Computed values

At the PET-OMat-S (machine-learned potential) level, V_Sn^0 in SnAu [Cmcm] (under -1.5% of biaxial strain in the (11-20) plane, 32-atom cell, Sn-rich) shows a formation enthalpy of 0.84 eV.
At the rev-vdW-DF2 level, a neutral C vacancy (site 1 of 2) in C [C2/m] (36-atom cell, from the pure elements) shows a formation enthalpy of 7.80 eV.
According to DFT-PBEsol, V_Nb^0 (next to 4 C and 2 N) in Nb2CN [Pmm2] (32-atom cell, from the pure elements) has a formation enthalpy of 4.80 eV.
At the r2SCAN+rVV10 level, V_Se^0 in MoSSe [P-6m2] (24-atom cell, from the pure elements) (remark: doubtful: it includes the strain energy of another functional's geometry) shows a formation enthalpy of 2.70 eV.
At the DFT (LDA) level, a neutral S interstitial in In2Ga2S3Se [P3m1] (32-atom cell, from the pure elements) (remark: doubtful: it includes the strain energy of another functional's geometry) shows a formation enthalpy of 1.02 eV.
According to r2SCAN+D3(BJ), V_Sn^0 in a sheet of SnZrTe4 (36-atom cell, from the pure elements) (remark: doubtful: it includes the strain energy of another functional's geometry) has a formation enthalpy of 1.77 eV.
At the PET-OMat-S (machine-learned potential) level, V_Ru^0 in Ru2YSi2 [I4/mmm] (25-atom cell, from the pure elements) shows a formation enthalpy of 2.42 eV.
At the PET-OMat-S (machine-learned potential) level, a neutral Zn-on-In antisite in ScZnInO4 [R3m] (28-atom cell, from the pure elements) shows a formation enthalpy of 2.40 eV.